DFT results

According to SevenNet-0 (machine-learned potential), CdOsCl6 (space group R-3) has a formation enthalpy of -0.7 eV per atom.
According to PET-OMat-S (machine-learned potential), SrNiP6 (space group No. 12) has a volume per atom of 20 Å3/atom.
At the DFT-HSE06 level, AlS (space group Pnnm) shows a theoretical Eg^dir of 2.824 eV and an orientationally averaged effective hole mass (harmonic average) of 0.918 mₑ.
Experiment gives unstrained VPt3 (phase not stated) an ordered moment of 1 μB (for V, 1.7 K, atomically ordered). At the LDA (VWN) level, Cu3Au-type VPt3 ((001)-plane biaxial strain: +3%) shows a DOS near EF (about ±0.2 eV) of 1.121 states/eV per atom, a spin polarization near EF of 74.23 % and a maximum local spin moment of 1.325 μB.